Relaxed structures from a DFT study of Nb at the coincidence interface of Ru(0001) with Al-terminated α-Al2O3(0001)

They can include metastable forms and reference structures, such as a clean host or a free molecule. Learned potentials proposed many of the starting structures, and made any amorphous part.

A slab (Al32NbO48Ru83), relaxed in r2SCAN with the first 28 atoms held:
164
Lattice="8.113 4.684 0 -8.113 4.684 0 0 0 35.43" pbc="T T F"
O 1.324 0.843 13.208
O 0.068 3.117 13.208
O 2.665 3.068 13.208
O -2.732 3.185 13.208
O 5.381 3.185 13.208
O -1.392 5.41 13.208
O 6.721 5.41 13.208
O -3.989 5.459 13.208
O 1.324 5.527 13.208
O 4.124 5.459 13.208
O 0.068 7.801 13.208
O 2.665 7.752 13.208
Al -1.352 2.343 13.822
Al -5.409 4.685 13.822
Al 2.704 4.685 13.822
Al -1.352 7.027 13.822
Ru 0.008 1.559 16.278
Ru 2.703 1.57 16.278
Ru -4.049 3.901 16.278
Ru -1.353 3.912 16.278
Ru 1.346 3.899 16.278
Ru 4.064 3.901 16.278
Ru 6.76 3.912 16.278
Ru -2.711 6.241 16.278
Ru 0.008 6.243 16.278
Ru 5.402 6.241 16.278
Ru 2.703 6.254 16.278
Ru 1.346 8.583 16.278
Al 0 0.001 6.501
Al -4.056 2.343 6.501
Al 4.057 2.343 6.501
Al 0 4.685 6.501
O 2.595 1.543 6.691
O 0.039 1.667 6.691
O 1.423 3.818 6.691
O -1.462 3.885 6.691
O 6.651 3.885 6.691
O -4.018 4.009 6.691
O 4.095 4.009 6.691
O -2.633 6.16 6.691
O 2.595 6.227 6.691
O 5.48 6.16 6.691
O 0.039 6.351 6.691
O 1.423 8.502 6.691
Al -1.352 2.343 7.595
Al -5.409 4.685 7.595
Al 2.704 4.685 7.595
Al -1.352 7.027 7.595
Al 1.352 2.343 7.853
Al -2.704 4.685 7.853
Al 5.409 4.685 7.853
Al 1.352 7.027 7.853
O -1.35 0.883 8.86
O -2.617 3.071 8.86
O -0.089 3.074 8.86
O -5.407 3.225 8.86
O 2.706 3.225 8.86
O -6.673 5.413 8.86
O -4.146 5.416 8.86
O 1.44 5.413 8.86
O 3.967 5.416 8.86
O -1.35 5.567 8.86
O -2.617 7.755 8.86
O -0.089 7.758 8.86
Al 0 0.001 9.742
Al -4.056 2.343 9.742
Al 4.057 2.343 9.742
Al 0 4.685 9.742
Al -1.352 2.343 10.195
Al -5.409 4.685 10.195
Al 2.704 4.685 10.195
Al -1.352 7.027 10.195
O 0.01 1.455 11.059
O 2.792 1.625 11.059
O -4.046 3.797 11.059
O 4.067 3.797 11.059
O 1.254 3.949 11.059
O -1.264 3.967 11.059
O 6.849 3.967 11.059
O 0.01 6.139 11.059
O -2.802 6.291 11.059
O 2.792 6.309 11.059
O 5.311 6.291 11.059
O 1.254 8.633 11.059
Al 1.352 2.343 12.045
Al -2.704 4.685 12.044
Al 5.409 4.684 12.045
Al 1.352 7.027 12.045
Al 0 0.001 12.316
Al -4.056 2.343 12.316
Al 4.057 2.343 12.316
Al 0 4.685 12.316
Ru 0 0.001 18.337
Ru -4.055 2.342 18.33
Ru -1.353 2.342 18.304
Ru 1.353 2.342 18.333
Ru 4.056 2.343 18.33
Ru -5.409 4.686 18.304
Ru -2.704 4.685 18.337
Ru 0 4.686 18.33
Ru 2.704 4.685 18.309
Ru 5.409 4.686 18.332
Ru -1.352 7.027 18.304
Ru 1.351 7.027 18.332
Ru -0.001 1.562 20.465
Ru 2.702 1.563 20.468
Ru -4.057 3.903 20.46
Ru -1.354 3.906 20.459
Ru 1.349 3.905 20.459
Ru 4.054 3.903 20.459
Ru 6.759 3.905 20.466
Ru -2.708 6.245 20.459
Ru -0.001 6.247 20.468
Ru 2.704 6.246 20.459
Ru 5.407 6.245 20.468
Ru 1.35 8.588 20.465
Ru -1.361 2.346 22.592
Ru 1.356 2.346 22.596
Ru 4.054 2.343 22.603
Ru -5.405 4.689 22.593
Ru -2.707 4.685 22.604
Ru -0.003 4.685 22.603
Ru 2.702 4.685 22.6
Ru 5.399 4.69 22.596
Ru 8.11 4.685 22.626
Ru -1.354 7.019 22.592
Ru 1.349 7.019 22.596
Ru 4.054 7.027 22.603
Ru -2.701 1.56 24.746
Ru -0.003 1.581 24.719
Ru 2.697 1.56 24.747
Ru -6.747 3.895 24.719
Ru -4.06 3.903 24.744
Ru -1.353 3.904 24.744
Ru 1.348 3.904 24.744
Ru 4.054 3.903 24.744
Ru 6.741 3.895 24.717
Ru -2.708 6.248 24.744
Ru 2.702 6.247 24.744
Ru -0.002 6.253 24.746
Nb -0.002 0.002 26.941
Ru -4.057 2.344 26.885
Ru 4.055 2.344 26.886
Ru -1.371 2.359 26.891
Ru 1.369 2.359 26.892
Ru -5.388 4.695 26.89
Ru -2.706 4.686 26.892
Ru -0.001 4.687 26.885
Ru 2.703 4.686 26.891
Ru 5.385 4.695 26.892
Ru -1.357 7.005 26.89
Ru 1.355 7.005 26.893
Ru -2.704 1.563 28.934
Ru 2.702 1.563 28.933
Ru -4.052 3.902 28.933
Ru -1.352 3.912 28.933
Ru 1.35 3.913 28.933
Ru 4.05 3.903 28.933
Ru -2.711 6.245 28.933
Ru -0.001 6.249 28.934
Ru 2.709 6.246 28.933
Ru -0.001 1.599 28.974
Ru -6.732 3.888 28.974
Ru 6.729 3.889 28.973
